Computed values

According to PET-OMat-S (machine-learned potential), Al4B4P5N3 [Imm2] (remark: doubtful: it includes the strain energy of another functional's geometry) has an AlBN$_2$–AlBP$_2$ mixing energy (Imm2 endmembers as reference) of 116.5 meV atom⁻¹.
According to PET-OMat-S (machine-learned potential), Al2B2PN3 [Imm2] (remark: doubtful: it includes the strain energy of another functional's geometry) has an AlBN$_2$–AlBP$_2$ mixing energy (Imm2 endmembers as reference) of 58.14 meV atom⁻¹.